First-principles data

At the r2SCAN meta-GGA level, CaGa2Al2As4 (P-3m1, no. 164) shows a bulk modulus of 67 GPa. At the r2SCAN meta-GGA level, Cs2CuVTe3S (P-1, no. 2) shows a bulk modulus of 14 GPa. At the r2SCAN meta-GGA level, RbBiO2 (C2/c) shows a bulk modulus of 28 GPa. According to r2SCAN meta-GGA, CaLuHf2N4 (P2/m, no. 10) has a bulk modulus of 210 GPa. At the r2SCAN meta-GGA level, Ti4Ru3 (I4/mmm, no. 139) shows a bulk modulus of 204 GPa. According to r2SCAN+rVV10, Be2PH (Pmc21) has a bulk modulus of 80 GPa. At the r2SCAN+rVV10 level, Zn2InPSe2 (Imm2, no. 44) shows a bulk modulus of 67 GPa. According to r2SCAN meta-GGA, LaMo5ReSe2S6 (P1, no. 1) has a bulk modulus of 80 GPa. According to r2SCAN+U, CrTiSbO6 (P2/c, no. 13) has a bulk modulus of 235 GPa. At the r2SCAN meta-GGA level, PtGeO4 (Fdd2, no. 43) shows a bulk modulus of 236 GPa. According to DFT (PBEsol), CaC7 (Cmmm, no. 65) has a bulk modulus of 158 GPa. At the r2SCAN+rVV10 level, In2Ga2GeSiAs4 (Imm2, no. 44) shows a bulk modulus of 69 GPa.